Simulation summary

HSE run on Pd2AuBi, (110)-oriented film, approximately 9 Å thick, with Ag on the outermost Au sites (remark: doubtful) finished: density of states N(E) averaged over approximately E_F ± 0.2 eV = 0.361 states/eV per atom
HSE run on CdAl4Sb2As2Se in Pm (remark: doubtful: it includes the strain energy of another functional's geometry) finished: energy of mixing ΔE_mix (reference states: CdAl4As4Se and CdAl4Sb4Se, both in space group R3m) = 23.65 meV atom⁻¹
HSE run on CsVO3 in Pbcm finished: calculated VBM–CBM gap = 4.61 eV; vs lab value: optical gap = 3.4 eV (approximate absorption edge)
HISS run on PtAu3 in Pmm2 finished: density of states N(E) averaged over approximately E_F ± 0.4 eV = 0.282 states/eV per atom
GGA-PBEsol run on Ba2SrSeO6 in Fm-3m, (110) surface, 5.9 Å film finished: calculated direct band gap = 1.704 eV
GGA-PBEsol run on IrCo2Ni2Al5 in P4mm finished: formation energy from the elements = -0.69 eV per atom
r²SCAN run on WPtNi2 in I-4m2, (100) surface plane, slab thickness = 7.3 Å finished: E_vac − E_F = 5.16 eV
HSE run on K4H3F in I4/mmm, neutral V_F defect, 32-atom simulation cell finished: calculated largest spacing between adjacent energy levels near the Fermi level = 2.857 eV, calculated energy gap between occupied and unoccupied states = 1.199 eV, total spin magnetic moment of the cell = 1 Bohr magnetons, maximum spin magnetic moment on a single atom = 0.015 Bohr magnetons
GGA-PBEsol run on cubic yttria in Ia-3, Au_Y defect (site 1 of 2), 1/16 substitution finished: substitutional energy = 10.52 eV
GGA-PBEsol run on In6NP2As3 in P1, Se_As defect (site 1 of 3), 1/12 substitution (remark: doubtful) finished: substitutional energy = -0.83 eV
r2SCAN+rVV10 run on PdN2O6 in P2_1/c, two-dimensional structure, N = 2 layers finished: mean nearest-neighbour distance = 1.328 Å
GGA-PBEsol run on Ca4Ir2Rh2AlGa in C2 finished: longitudinal sound velocity v_l (polycrystalline) = 4.551 km/s, transverse wave speed c_T in a polycrystalline solid = 2.379 km/s, θ_D from the mean sound velocity = 292.1 K